Computed values

LiNO3 [R-3c] was studied in PBE0@PBE, where its calculated band gap equals 6.04 eV. CsRbPb2F6 [P4/mmm] was studied in PBEsol, where its density equals 5.667 g/cm³, its mean distance to the nearest neighbour equals 2.568 Å, its lattice constant a equals 4.774 Å, its lattice constant c equals 9.600 Å and its mean distance from the F site to its 2 nearest neighbours equals 2.394 Å. Within PBE, Zr2Ti2CoPt [C2/m] (remark: doubtful: it includes the strain energy of another functional's geometry) is found to have a formation energy of -0.54 eV/atom. Within PBEsol, Mn3Sn [P63/mmc] (+1% biaxial strain in the (0001) plane, other dimensions held) is found to have a net magnetic moment of 1.27 μB/atom. Within rigid-ion Morse (force field), ZrTiGe4O12 [C2] is found to have a bulk modulus of 111 GPa. Within PBE, TiHfN [No. 31] (ε_[010] = +1.2%, uniaxial) is found to have a lattice constant a of 3.142 Å, a lattice constant b of 5.269 Å, a lattice constant c of 5.077 Å, a density of 9.496 g/cm³, a mean distance to the nearest neighbour of 2.145 Å and a shortest distance from Hf to its first shell of neighbours of 2.229 Å. NaCaLaI6 [P312] was studied in PBE, where its hole mass (harmonic mean over directions) equals 0.881 m_e, its shear modulus (Hill average) equals 7.11 GPa, its Young's modulus (Hill average) equals 18.63 GPa, its elastic constant C11 equals 24.39 GPa and its elastic constant C12 equals 12.08 GPa. Within PBE0, HgCu₂SiTe₄ [No. 42] is found to have a calculated band gap of 1.48 eV. Within PBEsol, AlInSc₂O₆ [No. 146] is found to have a mean electron effective mass of 0.50 m_e. Within revPBE, AuPdCoFe [No. 47] (same cell size and shape as FeCoPdNi) is found to have a density of states within about 0.2 eV of the Fermi level of 0.759 states/eV per atom, a mean Fermi velocity of 3.607 10⁵ m/s, a spin polarisation near the Fermi level of -66.81 % and a largest spin moment on one atom of 2.849 μB. Al₂Ga₂Sb₃As [No. 6] was studied in PBE (remark: doubtful: the gap is so narrow that the bands may be inverted), where its hole mass (harmonic mean over directions) equals 0.070 m_e. NbZr₃Hf₂N₆ [No. 156] was studied in PET-OMAD-S (machine-learned potential), where its volume equals 11.4 Å³/atom. CSi₂ [No. 156] was studied in r²SCAN, where its density of states within about 0.4 eV of the Fermi level equals 0.190 states/eV per atom. Within PBE, Fe2Co2Ni [C2/m] (at 10 GPa) is found to have a lattice constant a of 8.155 Å, a lattice constant b of 2.455 Å, a lattice constant c of 6.063 Å, a density of 8.909 g/cm³, a mean distance to the nearest neighbour of 2.434 Å and a shortest distance from Ni to its first shell of neighbours of 2.448 Å. Sn₂YNaO₆ [No. 123] was studied in SevenNet-l3i5 (machine-learned potential) (remark: without LO-TO splitting), where its highest zone-center phonon frequency equals 731 cm-1. Within HSE06@PBE, Mg₄Sb₂O [No. 139] is found to have a calculated smallest direct gap of 1.389 eV.